r²SCAN predicts that an isolated Pb impurity in Mn3Co8Si5 (Pm-3m, #221) has an enthalpy of solution of Pb of 2.21 eV, a solution energy of Pb at the solubility limit of 2.21 eV and a volume change per Pb solute atom of 11.9 Å³.

r²SCAN predicts that an isolated Pb impurity in Zr3N (R-3c, #167) has an enthalpy of solution of Pb of 1.60 eV, a solution energy of Pb at the solubility limit of 2.60 eV and a volume change per Pb solute atom of 2.3 Å³.

r²SCAN gives an isolated Pb impurity in CoGaGe2 (Cmcm, #63) an enthalpy of solution of Pb of 1.31 eV, a solution energy of Pb at the solubility limit of 1.31 eV and a volume change per Pb solute atom of 13.1 Å³.

r²SCAN gives an isolated Pb impurity in CoIr8 (I4/mmm, #139) an enthalpy of solution of Pb of 2.01 eV, a solution energy of Pb at the solubility limit of 2.01 eV and a volume change per Pb solute atom of 8.0 Å³.

r²SCAN gives a dilute Pb solute in fluorite-type CoSi2 (Fm-3m) an enthalpy of solution of Pb of 3.16 eV, a solution energy of Pb at the solubility limit of 3.16 eV, a volume change per Pb solute atom of 13.9 Å³ and a Pb–vacancy binding energy of 1.19 eV.

r²SCAN gives an isolated Pb impurity in Cr3Si-type Nb3Si an enthalpy of solution of Pb of -0.12 eV, a solution energy of Pb at the solubility limit of -0.07 eV and a volume change per Pb solute atom of 11.2 Å³.

r²SCAN gives a dilute Pb solute in Zr3NbC4 (R-3m) an enthalpy of solution of Pb of 5.77 eV, a solution energy of Pb at the solubility limit of 5.77 eV and a volume change per Pb solute atom of 4.4 Å³.

r²SCAN predicts that an isolated Pb impurity in CrB-type ZrSi has an enthalpy of solution of Pb of 1.45 eV, a solution energy of Pb at the solubility limit of 1.52 eV and a volume change per Pb solute atom of 13.4 Å³.

r²SCAN predicts that an isolated Pb impurity in Nb3Ga2 (P4/mbm, #127) has an enthalpy of solution of Pb of 1.27 eV, a solution energy of Pb at the solubility limit of 1.28 eV, a volume change per Pb solute atom of 10.4 Å³ and a Pb–vacancy binding energy of 0.86 eV.

r²SCAN gives an isolated Pb impurity in ordered Hf0.8Zr0.2C (I4/m, #87) an enthalpy of solution of Pb of 6.11 eV, a solution energy of Pb at the solubility limit of 6.11 eV and a volume change per Pb solute atom of 6.0 Å³.

r²SCAN gives an isolated Pb impurity in B20 NiSi an enthalpy of solution of Pb of 2.97 eV, a solution energy of Pb at the solubility limit of 2.97 eV and a volume change per Pb solute atom of 14.8 Å³.

GGA-PBEsol predicts that an isolated Pb impurity in Zr8C3N4 (C2/m, #12) has an enthalpy of solution of Pb of 5.35 eV, a solution energy of Pb at the solubility limit of 5.83 eV and a volume change per Pb solute atom of 7.2 Å³.

r²SCAN gives a dilute Pb solute in Fe2CoSn (F-43m) an enthalpy of solution of Pb of 1.30 eV, a solution energy of Pb at the solubility limit of 1.30 eV and a volume change per Pb solute atom of 3.8 Å³.

r²SCAN predicts that an isolated Pb impurity in CrB-type YSi has an enthalpy of solution of Pb of -0.22 eV, a solution energy of Pb at the solubility limit of 0.74 eV, a volume change per Pb solute atom of 14.2 Å³ and a Pb–vacancy binding energy of 0.40 eV.